Computed values

beta-NiMn / r2SCAN-L / electronic density of states near the Fermi level (within about 0.2 eV) 0.716 states/eV per atom / mean Fermi velocity ⟨vF⟩ 3.313 10⁵ m/s / spin polarisation in the vicinity of the Fermi level -56.51 % / max. atomic spin moment ms 3.697 Bohr magnetons